{"formula": "Al(N(CH3)2)2Cp adsorbed on Al/Ni-terminated NiAl(110)", "xc": "rev-vdW-DF2", "shortest Al–Ni bond length between adsorbate and surface [angstrom]": 2.40, "nearest-neighbour distance from adsorbate Al to surface Al [angstrom]": 2.83, "shortest N–Al bond length between adsorbate and surface [angstrom]": 2.07, "Al–N bond distance in the adsorbate [angstrom]": 1.99, "C–N bond distance in the adsorbate [angstrom]": 1.48, "d_max(C-C) within the adsorbate [angstrom]": 1.47}